DFT results

Crystal & Symmetry & System & Theory & Remark & Classical energy barrier to three-dimensional migration (no ZPE) [eV] & Activation energy for three-dimensional migration including r2SCAN zero-point energy [eV] \\
\hline
PtAl₂ & Fm3̄m & migration of the iodine interstitial, in its equilibrium configuration I kicks out a host Pt atom and occupies its site & r2SCAN+rVV10 on rescaled r2SCAN geometries & not checked against measurements; the lowest interstitial has a host atom off its site, which may take a high barrier to reach; in the undisturbed crystal it would dissolve less, bind to vacancies much more strongly and perhaps move faster & 2.60 & 2.59 \\